Simulation summary

single Mo adatom at a close-packed step on Mo(110) with Zn in every other edge site
functional: transition-state theory on RPBE with r²SCAN+rVV10's prefactor
remark: the same calculation in r2SCAN+rVV10 missed its lab check on barriers; the adatom is metastable, as it's lower once it enters or rearranges the surface; the added element's arrangement is assumed
downhill hop rate across the step edge, per path, 25 °C: 5.4e-22 s⁻¹
downhill hop rate across the step edge, per path, 100 °C: 3.8e-15 s⁻¹
downhill hop rate across the step edge, per path, 250 °C: 2.5e-07 s⁻¹
downhill hop rate across the step edge, per path, 400 °C: 0.0053 s⁻¹